At the HSE06 level, interstitial P in zinc-blende InP in F-43m (in its lowest form at each charge) shows a lowest principal value of the elastic dipole (positive if it expands the crystal) (charge -1, Fermi level at the valence band top) of 6.7 eV, a middle principal value of the elastic dipole (positive if it expands the crystal) (charge -1, Fermi level at the valence band top) of 9.8 eV and a highest principal value of the elastic dipole (positive if it expands the crystal) (charge -1, Fermi level at the valence band top) of 13.4 eV.